Calculated properties

[HSE06 on r2SCAN geometries] amorphous InGaZnO4 (cooled at 3 K/ps), O vacancy (charge +1; the missing O was bonded to 1 In and 2 Ga; nearest metals Ga at 1.8 Å, Ga at 2.0 Å, In at 2.5 Å, In at 3.2 Å and Ga at 3.7 Å) (remark: not checked against measurements; a learned potential made the glass; this form is never the stable one in HSE06): standard deviation of the whole ESR pattern from In, Ga and H hyperfine splittings = 45.3 mT, standard deviation of the whole ESR pattern from In, Ga and H hyperfine splittings (without the nucleus that adds most) = 21.2 mT, participation ratio of the spin (as a share of a cell of about 170 atoms) = 0.047